Calculated properties

DD-r²SCAN run on 3C-SiC (space group F-43m), Ni on Si's site, net spin 2 μB at charge 0 and 3 μB at charge -1 (remark: such barriers missed their lab check, and real ones can be far lower) finished: ΔE_b for electron capture, q = 0 (classical, from potential energy curves along the configuration coordinate) = 1.34 eV, Marcus barrier for conduction-band electron capture by the 0 charge state = 1.52 eV, Marcus barrier for valence-band hole capture by the -1 charge state = 0.58 eV
HISS run on monoclinic Ga₂O₃, N interstitial (Nᵢ), N↑ − N↓ equivalent to 1 μB at q = +2 and 2 μB at q = +1, higher-lying local minimum at q = +2 (remark: such barriers missed their lab check, and real ones can be far lower) finished: ΔE_b for electron capture, q = +2 (classical, from potential energy curves along the configuration coordinate) = 0.58 eV, Marcus barrier for conduction-band electron capture by the +2 charge state = 0.35 eV
DD-r²SCAN run on diamond cubic Si (space group Fd3̄m), C–vacancy pair (C_Si–V_Si), spin magnetic moments of 1 and 0 μB in charge states -1 and -2, respectively (remark: the spin is unsure; a lower electronic state was found; such barriers missed their lab check, and real ones can be far lower) finished: ΔE_b for electron capture, q = -1 (classical, from potential energy curves along the configuration coordinate) = 0.05 eV, Marcus barrier for conduction-band electron capture by the -1 charge state = 0.03 eV, Marcus barrier for valence-band hole capture by the -2 charge state = 0.49 eV
DD-r²SCAN run on InGaZnO4 (space group P2/m), Mn on Ga's site, with its cations ordered, net spin 4 μB at charge 0 and 5 μB at charge -1 (remark: such barriers missed their lab check, and real ones can be far lower) finished: ΔE_b for electron capture, q = 0 (classical, from potential energy curves along the configuration coordinate) = 0.08 eV, Marcus barrier for conduction-band electron capture by the 0 charge state = 0.07 eV, classical hole capture barrier at charge -1 from the configuration coordinate diagram = 0.71 eV, Marcus barrier for valence-band hole capture by the -1 charge state = 0.50 eV
HISS run on wurtzite GaN (space group P6₃mc), substitutional Ge impurity at the N site (Ge_N), spin magnetic moments of 2 and 1 μB in charge states +1 and 0, respectively (remark: the carrier changes its orbital on the way; from an extrapolated curve; such barriers missed their lab check, and real ones can be far lower) finished: ΔE_b for electron capture, q = +1 (classical, from potential energy curves along the configuration coordinate) = 1.16 eV, classical hole capture barrier at charge 0 from the configuration coordinate diagram = 0.54 eV
HISS run on wurtzite AlN (space group P6₃mc), substitutional Ru impurity at the Al site (Ru_Al), spin magnetic moments of 2 and 3 μB in charge states -1 and -2, respectively (remark: the spin is unsure; a lower electronic state was found; the carrier changes its orbital on the way; such barriers missed their lab check, and real ones can be far lower) finished: ΔE_b for electron capture, q = -1 (classical, from potential energy curves along the configuration coordinate) = 0.16 eV, Marcus barrier for conduction-band electron capture by the -1 charge state = 0.14 eV
r2SCAN run on β-Si3N4 (space group P63/m), B on Si's site next to interstitial H, net spin 1 μB at charge -1 and 0 μB at charge -2, in a metastable form at charge -1 (remark: it has rearranged away from the named sites; one charge is never the lowest (negative U); the pair isn't bound at some charges; the carrier changes its orbital on the way; from an extrapolated curve; such barriers missed their lab check, and real ones can be far lower) finished: classical hole capture barrier at charge -2 from the configuration coordinate diagram = 0.22 eV
HISS run on bixbyite In₂O₃, substitutional S impurity at the O site (S_O), spin magnetic moments of 1 and 0 μB in charge states +1 and 0, respectively (remark: one charge is never the lowest (negative U); such barriers missed their lab check, and real ones can be far lower) finished: ΔE_b for electron capture, q = +1 (classical, from potential energy curves along the configuration coordinate) = 0.05 eV, Marcus barrier for conduction-band electron capture by the +1 charge state = 0.16 eV
r2SCAN run on alpha-quartz SiO₂, substitutional Mg impurity at the Si site paired with the H interstitial (Mg_Si–Hᵢ), spin magnetic moments of 1 and 0 μB in charge states 0 and -1, respectively (remark: from an extrapolated curve; such barriers missed their lab check, and real ones can be far lower) finished: classical hole capture barrier at charge -1 from the configuration coordinate diagram = 0.18 eV
DD-r²SCAN run on m-ZrO₂, substitutional Al impurity at the Zr site (Al_Zr), spin magnetic moments of 1 and 0 μB in charge states 0 and -1, respectively (remark: the same atoms are lower as another defect; such barriers missed their lab check, and real ones can be far lower) finished: ΔE_b for electron capture, q = 0 (classical, from potential energy curves along the configuration coordinate) = 2.31 eV
HSE06 run on sinoite (Si₂N₂O), Si vacancy (V_Si), N↑ − N↓ equivalent to 1 μB at q = -1 and 0 μB at q = -2, higher-lying local minimum at q = -2 (remark: one charge is never the lowest (negative U); the carrier changes its orbital on the way; such barriers missed their lab check, and real ones can be far lower) finished: ΔE_b for electron capture, q = -1 (classical, from potential energy curves along the configuration coordinate) = 1.83 eV, Marcus barrier for conduction-band electron capture by the -1 charge state = 2.05 eV, Marcus barrier for valence-band hole capture by the -2 charge state = 0.46 eV
DD-r²SCAN run on monoclinic HfO₂, substitutional Fe impurity at the Hf site (Fe_Hf), spin magnetic moments of 5 and 4 μB in charge states +1 and 0, respectively (remark: the spin is unsure; a lower electronic state was found; the host also self-traps holes; from an extrapolated curve; such barriers missed their lab check, and real ones can be far lower) finished: classical hole capture barrier at charge 0 from the configuration coordinate diagram = 0.00 eV, Marcus barrier for valence-band hole capture by the 0 charge state = 0.01 eV
r2SCAN run on zincblende GaP (space group F4̄3m), substitutional Au impurity at the Ga site (Au_Ga), spin magnetic moments of 1 and 0 μB in charge states -1 and -2, respectively (remark: from an extrapolated curve; such barriers missed their lab check, and real ones can be far lower) finished: classical hole capture barrier at charge -2 from the configuration coordinate diagram = 1.10 eV